{"formula": "B-for-Si substitution at an undercoordinated Si site (three Si–N back bonds, one dangling bond) near the interface in SiO2-capped Si3N4", "case": "6.8 angstroms inside the Si3N4 (amorphous) from interface 1", "xc": "HISS", "remark": "one site in one model; the same calculation in HSE06 missed its lab check", "transition level above valence band of amorphous Si3N4 (0/-2) [eV]": 3.64}